compound; symmetry; system; functional; remark; top zone-centre optical mode [cm⁻¹]
CdRh₂Nd; Pmma, orthorhombic; -; MACE-MPA-0 (machine-learned potential); without LO-TO splitting; 187
C₄H₃N₃; Pc, monoclinic; at 1.5 gigapascals; PET-OMat-S+D3(BJ) (machine-learned potential); without LO-TO splitting; 3202
1T-PtSe2; P-3m1; +1.5% biaxial strain in the (0001) plane; rev-vdW-DF2; without LO-TO splitting; 209
NiNb₃W₂; Pmmm, orthorhombic; -; PET-OMat-S (machine-learned potential); without LO-TO splitting; 215
GaPtV; P6₃/mmc, hexagonal; -; HSE06; "not the ground state; doubtful; without LO-TO splitting"; 251
Ti2Co6B; Fm-3m; -; MACE-MPA-0 (machine-learned potential); without LO-TO splitting; 647
Li2UO4; Cmmm; -; MACE-MPA-0 (machine-learned potential); "doubtful: it relaxed to a cell whose proportions differ from the given one's by over 8%; without LO-TO splitting"; 684
Be₄HgSe₂Te₃; R3m, rhombohedral; -; MACE-MPA-0+D3(BJ) (machine-learned potential); without LO-TO splitting; 543
InScB₂N₄; P4/mmm, tetragonal; -; PET-MAD-S 1.6 (machine-learned potential); without LO-TO splitting; 742
Al₂Li₃La; P6/mmm, hexagonal; -; HSE12s; without LO-TO splitting; 448
Ag₄SO₅; I4/m, tetragonal; -; PET-OMAD-S (machine-learned potential); without LO-TO splitting; 690
PbAl2ZrO6; R32; -; MACE-MPA-0 (machine-learned potential); without LO-TO splitting; 739
C₂₂H₁₄N₂; P2₁/c, monoclinic; at 2 gigapascals; rVV10; without LO-TO splitting; 3428
Ti2MnIr2CoAl2; P-4m2; -; PBEsol; without LO-TO splitting; 388
Cr3Co13; Amm2; -; PET-OMat-S (machine-learned potential); without LO-TO splitting; 269
ZnHf₂O; Cmcm, orthorhombic; -; SevenNet-l3i5 (machine-learned potential); "doubtful: it relaxed to a cell whose proportions differ from the given one's by over 8%; without LO-TO splitting"; 487
Pb₅S₂Se₂Te; C2/m, monoclinic; -; PET-OMat-S (machine-learned potential); without LO-TO splitting; 173
L10 HgPd; -; strained +3% in shear between [100] and [001]; MACE-MPA-0 (machine-learned potential); without LO-TO splitting; 145
Pt₇Mo; P6̄m2, hexagonal; -; HISS; without LO-TO splitting; 204
CdTi₄SiC₂; P6̄m2, hexagonal; -; PET-OMAD-S (machine-learned potential); without LO-TO splitting; 658
Sc6C; P-31m; -; PET-OMAD-S (machine-learned potential); without LO-TO splitting; 489
Al₂Zn₅Ca₂; P4/mmm, tetragonal; -; optPBE-vdW; without LO-TO splitting; 316
V₂Ta₅; R3̄m, rhombohedral; -; PET-OMat-S (machine-learned potential); without LO-TO splitting; 197
ScSeCl; Pmmn, orthorhombic; -; rev-vdW-DF2; without LO-TO splitting; 315